Computed values

La3ScO6 (Amm2), (010) surface, 4.7 Å film by r²SCAN+D3(BJ) (remark: doubtful: the cell's symmetry or starting geometry may have kept it from a lower structure) => surface energy per unit area 2.21 J m⁻²
trigonal Ge1 O6 Si1 Sn1 (P312), (11-20)-oriented surface, 7.2 Å film by DFT (r2SCAN) (remark: doubtful: the cells may differ in a second way, such as a distortion that only some of them made, so their differences needn't come from the stated change) => surface energy per unit area 1.63 J m⁻²
hexagonal PuCl3 (plutonium trichloride) (P63/m), (0001)-oriented surface, 4.2 Å film by LDA+U => surface energy per unit area 0.22 J m⁻²
monoclinic As1 Cs1 H1 (C2/m), (010)-oriented surface, 14.1 Å film by hybrid DFT (HSE06) => surface energy per unit area 0.35 J m⁻²
orthorhombic Al1 Se2 Y3 (Immm), (001)-oriented surface, 12.7 Å film by HSE12s (remark: doubtful: it includes the strain energy of another functional's geometry) => surface energy per unit area 1.02 J m⁻²
hexagonal C1 Sc1 Te1 Y1 (P63mc), (11-20)-oriented surface, 9.2 Å film by GAM (remark: doubtful: it includes the strain energy of another functional's geometry) => surface energy per unit area 0.75 J m⁻²
orthorhombic Ba1 Cu2 Hf1 Se4 (I222), (001)-oriented surface, 8.5 Å film by PET-OMat-S (machine-learned potential) => surface energy per unit area 0.14 J m⁻²
tetragonal Sc1 Sn1 Te1 (P4/nmm), (101)-oriented surface, 11.1 Å film by r²SCAN+SOC => surface energy per unit area 0.64 J m⁻²
Fe5Co2Pt2Ni (P4mm), (110) surface, 7.6 Å film by hybrid DFT (HSE06) (remark: doubtful: it includes the strain energy of another functional's geometry) => surface energy per unit area 2.17 J m⁻²
tetragonal Ba1 Si2 Zn2 (I4/mmm), (100)-oriented surface, 4.4 Å film by hybrid DFT (HSE06) (remark: doubtful: it includes the strain energy of another functional's geometry) => surface energy per unit area 0.81 J m⁻²
monoclinic Fe1 Ga1 Pt3 (C2/c), (001)-oriented surface, 6.6 Å film by DFT (r2SCAN) => surface energy per unit area 1.54 J m⁻²
PdIn2 (Fm-3m), (111) surface, 7.3 Å film by hybrid DFT (HSE06) (remark: doubtful: it includes the strain energy of another functional's geometry) => surface energy per unit area 0.79 J m⁻²
orthorhombic C1 P1 Zr3 (Cmcm), (100)-oriented surface, 5.2 Å film by PET-MAD-S 1.6 (machine-learned potential) => surface energy per unit area 2.58 J m⁻²
rhombohedral ScCuO2, (11-20)-oriented surface, 8.0 Å film by r²SCAN+D3(BJ)-ATM => surface energy per unit area 1.38 J m⁻²
trigonal Co4 Fe1 Ni1 (P3m1), (11-20)-oriented surface, 4.9 Å film by MEAM (force field) => surface energy per unit area 2.10 J m⁻²
monoclinic Bi3 Sc1 Se6 (P21/m), (010)-oriented surface, 6.0 Å film by DFT (LDA) (remark: doubtful: it includes the strain energy of another functional's geometry) => surface energy per unit area 0.68 J m⁻²
monoclinic Cu1 Ta5 (C2/m), (110)-oriented surface, 6.4 Å film by DFT (PBEsol) => surface energy per unit area 2.86 J m⁻²
Zr3NbPd2 (P4/mmm), (110) surface, 9.5 Å film by DFT (LDA) (remark: doubtful: it includes the strain energy of another functional's geometry) => surface energy per unit area 2.05 J m⁻²
tetragonal Cr3 Mo4 (I4/mmm), (100)-oriented surface, 7.5 Å film by hybrid DFT (HSE06) (remark: doubtful: it includes the strain energy of another functional's geometry) => surface energy per unit area 3.53 J m⁻²
monoclinic CdAs2 (cadmium diarsenide) (P21/c), (001)-oriented surface, 8.2 Å film by PET-MAD-S 1.6 (machine-learned potential) => surface energy per unit area 0.51 J m⁻²
tetragonal Mo2 Nb1 (I4/mmm), (001)-oriented surface, 14.3 Å film by DFT (r2SCAN) => surface energy per unit area 3.94 J m⁻²
tetragonal P1 Ru1 Sr1 (P4/nmm), (100)-oriented surface, 6.0 Å film by DFT (PBEsol) => surface energy per unit area 1.28 J m⁻²
MgAuSb (F-43m), (110) surface, 11.4 Å film by DFT (PBEsol) => surface energy per unit area 0.72 J m⁻²
tetragonal Ag1 Ir2 Mg3 (P4/mmm), (110)-oriented surface, 6.7 Å film by PET-OMat-S (machine-learned potential) => surface energy per unit area 1.37 J m⁻²
trigonal As2 Cd2 K1 Rb1 (P-3m1), (11-20)-oriented surface, 11.3 Å film by hybrid DFT (HSE06) => surface energy per unit area 0.43 J m⁻²
orthorhombic Hf1 O1 Ti2 (Cmmm), (100)-oriented surface, 9.2 Å film by DFT (r2SCAN) => surface energy per unit area 2.01 J m⁻²
hexagonal C2 S1 Si1 Ti4 (P-6m2), (11-20)-oriented surface, 6.2 Å film by DFT (r2SCAN) => surface energy per unit area 2.37 J m⁻²
trigonal Al4 As1 N2 P1 (P3m1), (11-20)-oriented surface, 3.5 Å film by DFT (r2SCAN) => surface energy per unit area 0.31 J m⁻²
monoclinic C2 Co1 La1 (Cc), (010)-oriented surface, 10.8 Å film by DFT (PBEsol) => surface energy per unit area 1.41 J m⁻²
trigonal S1 Se2 Sr3 (P-3m1), (11-20)-oriented surface, 4.3 Å film by HISS (remark: doubtful: it includes the strain energy of another functional's geometry) => surface energy per unit area 0.69 J m⁻²
tetragonal Mo1 Pt1 (P4/mmm), (101)-oriented surface, 6.8 Å film by hybrid DFT (HSE06) (remark: doubtful: it includes the strain energy of another functional's geometry) => surface energy per unit area 2.57 J m⁻²
rhombohedral P2 Sb1 Sn4 (R-3m), (10-11)-oriented surface, 7.0 Å film by DFT (PBEsol) => surface energy per unit area 0.56 J m⁻²